Simulation summary

Compound & Symmetry & Theory & Remark & Density of states within about 0.4 eV of the Fermi level [states/eV per atom] \\
\hline
Hf2ZrNbO8 & R3m, No. 160 & r²SCAN+D3(BJ)-ATM & doubtful & 0.328 \\